amorphous HfO$_2$ with 6.7 OH/nm², reaction O-H* + MoCl5 → O-MoCl4* + HCl at a full inhibitor layer of aniline (bound by aniline + OH* → C6H6N* + H2O; 4.2 per nm²), 1.19 nm² surface unit cell / rev-vdW-DF2//r2SCAN+rVV10 (remark: not checked against measurements; one patch of a glass that a learned potential made; the adsorbed precursor is ionized, so this holds only at about one per cell) / activation barrier relative to the adsorbed state 2.87 eV
gas-phase reaction SiCl3(CH2CH2CH3) + SiH(NH2)3 → SiHCl2(CH2CH2CH3) + SiCl(NH2)3, second reactant: a molecular model of a hydride on nitride; surface modeled: silicon nitride / transition-state theory with Eckart tunneling on PW6B95-D3(BJ)//ωB97X-D3(BJ) (remark: not checked against measurements) / decadic logarithm of the reaction rate constant in cm³ per molecule per second at 100 °C in the high-pressure limit -32.3 / decadic logarithm of the reaction rate constant in cm³ per molecule per second at 200 °C in the high-pressure limit -28.9 / decadic logarithm of the reaction rate constant in cm³ per molecule per second at 300 °C in the high-pressure limit -26.6 / decadic logarithm of the reaction rate constant in cm³ per molecule per second at 400 °C in the high-pressure limit -25.0
gas-phase dissociative electron attachment e⁻ + GaH(NEtMe) → GaH + NEtMe⁻ / r2SCAN-D4//ωB97X-D3(BJ) (remark: not checked against measurements) / thermodynamic threshold energy at 0 K 1.18 eV
zincblende GeSi (space group F$\bar{4}$3m), Ag$_{i}$ / r2SCAN / net atomic charge of Ag from Bader analysis, defect charge state +1 0.04 e
Ne + Co system (two neutral atoms in free space), most stable electronic state found / scalar-relativistic r2SCAN / energy gap between the two lowest electronic configurations found at 0.5 Å 0.82 eV / energy gap between the two lowest electronic configurations found at 0.6 Å 0.02 eV / energy gap between the two lowest electronic configurations found at 0.7 Å 0.12 eV / energy gap between the two lowest electronic configurations found at 0.8 Å 0.41 eV / energy gap between the two lowest electronic configurations found at 1.1 Å 0.37 eV / energy gap between the two lowest electronic configurations found at 1.2 Å 0.07 eV
amorphous Si$_3$N$_4$ surface terminated with 4.3 NH$_2$ and 4.3 NH per nm², etch step (*N)3Si(OH) + H2O(g) → (*N)2Si(OH)2 + *NH (H2O breaking the Si-N back bond, with a neighbouring group of the surface as the proton's relay), reacting Si: initial d(Si-O) = 1.65 Å, d(Si-N) = 1.74, 1.75, 1.77 Å, 1.75 Å bond broken, 1.16 nm² supercell / r2SCAN+rVV10 (remark: one patch of a glass that a learned potential made; one site of one small amorphous model; the surface is metastable, as it has a lower form) / ΔZPE‡ (relative to the adsorbed state) -0.10 eV / change in zero-point energy from the separated reactants to the transition state 0.01 eV / zero-point energy term in the adsorption energy of the pre-reaction complex 0.11 eV
the reaction SiH3CH2CHCH2* → SiH2CH2CHCH2* + H* on Ni/Si-terminated NiSi(111) / harmonic transition-state theory on optB88-vdW//rev-vdW-DF2 (remark: the same calculation in rev-vdW-DF2 missed its lab check on barriers) / 200 °C forward rate constant, log10(k/s⁻¹) 8.5 / 300 °C forward rate constant, log10(k/s⁻¹) 9.0 / 400 °C forward rate constant, log10(k/s⁻¹) 9.4 / log10 k$_b$ (s⁻¹ per site, unit coverages) at 300 °C 2.2 / log10 of the reactive sticking coefficient at 300 °C 0.0
interstitial N at the Σ9 (114)[1-10] symmetric tilt grain boundary in bcc Mo, one N atom per 0.21 nm² of boundary, pulled along its normal at 0 K with the lateral lattice held, 36-site bicrystal 4.5 Å across at its narrowest with boundaries 14 Å apart / PBEsol (remark: not checked against measurements; too small to tell from the scatter between runs) / relative change in ideal tensile strength, (σ$_{max}$ − σ$_{max}$(clean GB))/σ$_{max}$(clean GB) 0.3 %
an interstitial O2 molecule in amorphous In-Zn oxide (In:Zn = 1:1), mean over sites beside voids / HISS (remark: a learned potential made the glass; not checked against measurements, and a related check on crystals missed; the sites that gave a value needn't be typical) / charge-state transition level (0/1-) under the CBM 0.99 eV
gaseous HNO, name: nitroxyl / binary-encounter-Bethe (BEB) theory on Hartree-Fock orbitals with an ωB97M-V threshold (remark: not checked against measurements) / k$_{iz}$ (Maxwellian, T$_e$ = 2 eV) 5.6e-17 m³/s / k$_{iz}$ (Maxwellian, T$_e$ = 3 eV) 4.6e-16 m³/s / k$_{iz}$ (Maxwellian, T$_e$ = 5 eV) 3.2e-15 m³/s / k$_{iz}$ (Maxwellian, T$_e$ = 10 eV) 1.8e-14 m³/s
HfZrO4 (space group Pc), C on O's site next to F on O's site, an ordered alloy, in its lowest form at each charge / DD-r2SCAN (remark: its two charges lie on unlike sites or axes; not checked against measurements) / charge-state transition level (1+/1-) referenced to the VBM 3.22 eV / linear pressure coefficient of ε(+1/-1) − E$_{VBM}$ 0 meV/GPa / pressure coefficient of the depth of the (+1/-1) charge transition level below the conduction band edge 13 meV/GPa
amorphous InGaZnO4, Zn atom (bonded to 4 O; 3.34 Å from the defect) at an O vacancy holding one H (charge +1; as H on metal; the missing O was bonded to 3 In and 1 Zn; nearest metals Zn at 1.8 Å, In at 2.2 Å, In at 2.3 Å, In at 2.5 Å and Zn at 3.0 Å) / HSE06 on r2SCAN geometries (remark: such values missed their lab check; a learned potential made the glass) / ⁶⁷Zn quadrupole coupling C_Q (eQV_zz/h) -14.0 MHz
aluminum nitride (AlN), P$_{Al}$, charge -3, spin 1/2, about C1 symmetry, nucleus: Al with 4 N at 1.86 to 1.92 Å and 1 P at 2.55 Å, 2.55 Å from the atom with the most spin / r2SCAN on HSE06 geometries (remark: this charge is never the stable one; rough, as it's sensitive to the k-mesh; the isotropic part lacks core polarization) / isotropic hyperfine parameter a for ²⁷Al -6.96 MHz / ²⁷Al dipolar hyperfine coupling b (A$_∥$ = a$_{iso}$ + 2b) 1.15 MHz
pristine iridium (111) substrate, Co atom (bonded to 5 C, and to 3 Ir of the surface) of intact adsorbed CoCp2, θ = 0.98 nm⁻² / RPBE ΔSCF on r2SCAN+rVV10 geometries (remark: not checked against measurements; partly dissociated, with a bond stretched by over 18%; less sure for a transition metal in a compound) / core-level Co 2p3/2 binding-energy shift (relative to Co bonded to 7 C in gaseous CoCp(CO)2, after adding the adsorbate-free surface's work function) -2.42 eV
the reaction SiF3CH3* → SiF2CH3* + F* on Si-terminated tetragonal MoSi2(112) / optB88-vdW//rev-vdW-DF2 (remark: the same calculation in rev-vdW-DF2 missed its lab check) / E$_a$ from the adsorbed reactant 1.04 eV / E$_{TS}$ − E(gas-phase reactant) 0.66 eV
threefold-coordinated Si with a dangling bond and three Si neighbours near the interface of SiO$_2$ with Si$_{0.75}$Ge$_{0.25}$(001) pseudomorphically strained to Si, 0.8 Å into the Si0.75Ge0.25 from interface 2, total charge 0, reaction: Si-F + H2O → Si-OH + HF / r2SCAN (remark: one path at one site in one model; may include a change elsewhere in the stack; not checked against measurements) / ΔE‡ (forward) 0.70 eV / reverse barrier 0.38 eV / total-energy change from initial to final state 0.32 eV
solid Sn(C7H15N2O)2 (C7H15N2O has SMILES CN(C)C([O-])=NC(C)(C)C), P$\bar{1}$ molecular crystal with 2 formula units in the primitive unit cell / r2SCAN+rVV10//rev-vdW-DF2 (remark: the same calculation in rev-vdW-DF2 missed its lab check on differences between like compounds; melting and decomposition are ignored) / vapour pressure at 25 °C expressed as log₁₀(p/Pa) -4.4 / vapour pressure at 75 °C expressed as log₁₀(p/Pa) -1.2 / vapour pressure at 125 °C expressed as log₁₀(p/Pa) 1.1 / vapour pressure at 175 °C expressed as log₁₀(p/Pa) 3.0 / sublimation point at 1 Torr 424 K
amorphous mixed oxide of indium, gallium and zinc in the atomic proportions 3:1:1, O atom (neighbours Ga at 1.90 Å (which has 4 O), Zn at 1.96 Å (3 O), Zn at 2.11 Å (5 O), In at 2.14 Å (5 O); 2.59 Å from the defect) at an O vacancy holding one H (charge +1; as H on metal; the missing O was bonded to 2 In and 2 Zn; nearest metals Zn at 2.0 Å, In at 2.1 Å, In at 2.4 Å, Zn at 2.6 Å and Zn at 3.1 Å) / HSE06 on r2SCAN geometries (remark: such values missed their lab check; a learned potential made the glass) / ¹⁷O QCC (C_Q) 2.79 MHz / η$_Q$ 0.26
silicon (Si), Nb$_{i}$, net spin moment: 2 μB for charge +1, 1 μB for charge 0 / DD-r2SCAN (remark: such values missed their lab check) / Franck–Condon energy E$_{FC}$ in final charge state +1, from the ground-state geometry of initial charge state 0 0.08 eV / HR factor, q = +1, starting at the q = 0 geometry 3.1 / effective mode energy in charge state +1, one-dimensional +1/0 configuration coordinate 25 meV / Franck–Condon energy E$_{FC}$ in final charge state 0, from the ground-state geometry of initial charge state +1 0.08 eV / HR factor, q = 0, starting at the q = +1 geometry 3.0 / effective mode energy in charge state 0, one-dimensional +1/0 configuration coordinate 25 meV
GaN:Mg,Nb (25 and 12.5 cat%, respectively), layered hexagonal structure with the layers fixed flat, relaxed lattice parameters and positions (zero stress), one Ga$_{30}$Mg$_{12}$Nb$_6$N$_{48}$ SQS, no configurational averaging / r2SCAN+rVV10 (remark: not checked against measurements) / a 3.416 Å / c-axis lattice constant 4.519 Å
wurtzite AlN with 8.33% Y on the cation sublattice, the Y atoms occupying only every other basal plane, unstrained Al$_{44}$Y$_4$N$_{48}$ supercell / r2SCAN+rVV10 / average QTAIM atomic charge of Al 2.50 e / average QTAIM atomic charge of Y 1.97 e / average QTAIM atomic charge of N -2.45 e
clean NiO(100) surface, etch step *Ni + *OH + HCl(g) → *Ni-Cl + H2O(g) (HCl turning OH into H2O; once the site has reacted with 1 HCl), surface unit cell of 1.38 nm² / RPBE//r2SCAN+rVV10 (remark: not checked against measurements; a barrierless path may exist; no Hubbard U) / E$_a$ from the adsorbed state 0.44 eV / E$_{TS}$ − E$_{separated}$ reactants 0.42 eV / activation energy of the reverse reaction, measured from the adsorbed products 0.25 eV
monoclinic zirconium dioxide (space group P2$_1$/c), S$_{O}$, O site surrounded by 3 Zr atoms averaging 2.09 Å away, m$_{tot}$(q = +5) = 1 μB, m$_{tot}$(q = +4) = 0 μB, q = +4 not in its ground-state configuration / HISS (remark: it has rearranged away from the named sites; one charge is never the lowest (negative U); an unsure charge correction; such values missed their lab check) / Franck–Condon energy E$_{FC}$ in final charge state +5, from the ground-state geometry of initial charge state +4 1.23 eV / HR factor, q = +5, starting at the q = +4 geometry 29 / effective mode energy in charge state +5, one-dimensional +5/+4 configuration coordinate 37 meV / Franck–Condon energy E$_{FC}$ in final charge state +4, from the ground-state geometry of initial charge state +5 1.33 eV / HR factor, q = +4, starting at the q = +5 geometry 29 / effective mode energy in charge state +4, one-dimensional +5/+4 configuration coordinate 41 meV
H2O adsorbed on fluorinated bixbyite Y2O3(111), with 9.3 F per nm², coverage 0.52 per nm², intact / ωB97M-V//r2SCAN+rVV10 (remark: not checked against measurements; one of several forms of this termination) / adsorption energy (negative if bound) -0.87 eV
dried a-SiO$_2$ with strained, exposed Si atoms and 1.4 free OH groups per nm², Si atom (in C3H9Si; bonded to 3 C, and to O of the surface) of reacted SiHMe3 (split into C3H9Si (on O) and H (on Si)), θ = 0.69 nm⁻² / r2SCAN+rVV10 (remark: one small patch, and a learned potential made the glass; the surface is metastable, as it has a lower form; other products may be lower) / minimum Si–C bond length 1.86 Å / largest bonded Si–C distance 1.87 Å / silicon–oxygen bond distance to the surface 1.65 Å / vertical offset Δz from the highest non-H atom of the pre-adsorption surface 0.5 Å
Na$_3$B$_{20}$ (space group Cmmm), at the r2SCAN equilibrium geometry, lattice constants ordered c < a < b / r2SCAN / specific Sharvin conductance, (111) plane 0.230 ×10¹⁵ S/m²
Mn + Lu system (two neutral atoms in free space), spin-polarized (unrestricted), lowest state found / scalar-relativistic r2SCAN / N$_α$ − N$_β$ at R = 0.7 Å 0.00 / N$_α$ − N$_β$ at R = 0.8 Å 0.00 / N$_α$ − N$_β$ at R = 0.9 Å 0.00 / N$_α$ − N$_β$ at R = 1 Å 0.00 / N$_α$ − N$_β$ at R = 1.1 Å 0.00 / N$_α$ − N$_β$ at R = 1.2 Å 0.00
reaction MoCl$_5$* + SiCl$_3$* → MoCl$_4$* + SiCl$_4$* on the Si-terminated Mo$_3$Si(110) surface / harmonic transition-state theory on rev-vdW-DF2 (remark: this method missed its lab check on barriers; a lower minimum than the products' lies just after the saddle) / log10 k$_b$ (s⁻¹ per site, unit coverages) at 300 °C 13.1
argutite (germania), Si$_{Ge}$, neutral charge state, isotropic average / r2SCAN + T-matrix and Boltzmann transport (remark: this method missed its lab check) / threshold defect concentration (10% decrease in lattice thermal conductivity κ$_{lat}$, 300 K) 1.5e+20 cm⁻³
zinc- and titanium-codoped wurtzite AlN, with 16.7% and 16.7% of cation sites occupied, respectively, (0001) thin film under -1% biaxial strain, one quasirandom Al$_{32}$Zn$_8$Ti$_8$N$_{48}$ supercell / PBEsol (remark: the same calculation in r2SCAN+rVV10 missed its lab check) / k$_t$^2 5.6 %
amorphous TiO2 with 4.1 OH per nm², reaction O-H* + Hf(MeCp)2Me2 → O-Hf(MeCp)2Me* + CH4 (Hf(MeCp)2Me2 = dimethylbis(methylcyclopentadienyl)hafnium), 1.46 nm² cell, gas at 10 Pa / transition-state theory on HSE06-D3(BJ)//r2SCAN+rVV10 (remark: r2SCAN+rVV10 missed its lab check on sticking probabilities; one patch of a glass that a learned potential made) / Arrhenius activation energy for reaction from the adsorbed state (250 °C) 0.31 eV / log10 k$_{fwd}$ (k$_{fwd}$ in s⁻¹, adsorbed reactant) at 250 °C 8.8 / common logarithm of the rate coefficient for the reverse process (per second) at 250 °C -10.6 / decadic logarithm of the reaction probability per incident molecule at 250 °C 0.0
a single Pd adatom on bare θ-TaN(0001), ending in Ta, unreacted with the surface / PBEsol (remark: the same calculation in r2SCAN+rVV10 missed its lab check) / E$_b$ = E$_{slab}$ + E$_{atom}$ − E$_{slab}$+atom 5.42 eV